crystal & space group & system & theory & PBEsol band gap [eV] \\
\hline
cubic PtSbTe & P2$_1$3, No. 198 & compare: mixture & PBEsol & 0.00 \\
hexagonal GaCo$_3$Zr$_2$ & P6$_3$/mmc, No. 194 & compare: mixture & PBEsol & 0.00 \\
orthorhombic PdZr & Cmcm, No. 63 & compare: elements & PBEsol & 0.00 \\
cubic InFe$_7$N$_2$ & Fm-3m, No. 225 & compare: mixture & PBEsol & 0.00 \\
orthorhombic Bi$_3$Sc$_4$Se & Cmmm, No. 65 & compare: mixture & PBEsol & 0.00 \\
Cr3GaN & P-4m2 & compare: elements & PBEsol & 0.00 \\